DFT results

HSE06 gives interstitial O next to interstitial O in α-quartz SiO2 [P3221] (charge -1, spin 1/2, about C1 symmetry, nucleus: O with 1 O at 1.31 Å and 1 Si at 1.97 Å, part of the defect, 1.31 Å from the atom with the most spin) an isotropic ¹⁷O HFCC of -40.4 MHz, an anisotropic part b of the ¹⁷O hyperfine interaction (A∥ = a_iso + 2b) of -78.9 MHz, a nuclear quadrupole coupling constant of ¹⁷O of -13.6 MHz, an electric field gradient asymmetry parameter of 0.85, a spin density integrated over the atom's Voronoi cell of 0.443 electrons and a net s-electron spin within the atom's projector augmented-wave sphere of 0.007 electrons. PBEsol on rescaled r²SCAN geometries predicts that a free-standing (0001) nanofilm (thickness 0.88 nm) of hexagonal niobium disilicide [P6₂22] (4-atomic-layer film with current flowing along [11-20] at 300 K) (remark: not checked against measurements) has a G_ball/W of 7.06 G₀/nm, an area-normalized ballistic conductance of 0.625 ×10¹⁵ S/m², a per-area ballistic conductance ratio (G/A)/(G/A)_bulk of 1.74 and a σ/σ_bulk in the constant relaxation time approximation with τ = τ_bulk of 1.50. r²SCAN+rVV10 gives the reaction Hacac → C5H7O2* + H* (by C-H scission; Hacac = acetylacetone (enol)) on clean ruthenium (0001) surface (A = 1.01 nm² per cell) a d_TS(C–H) of the bond cleaved in the reaction of 1.39 angstrom, a lower bound on the imaginary frequency along the reaction coordinate at the transition state of 690 cm⁻¹ and a zero-point correction to the activation energy measured from the separated reactants of -0.16 eV. r²SCAN with HSE06 band edges gives an Ag atom occupying a Ga lattice site (AgGa) in CuAu-ordered Ga₀.₅Al₀.₅As (alloy with an ordered atomic arrangement) (remark: such peaks were too low in GaN) an emission peak energy for radiative electron capture in charge state -1 of 0.82 eV.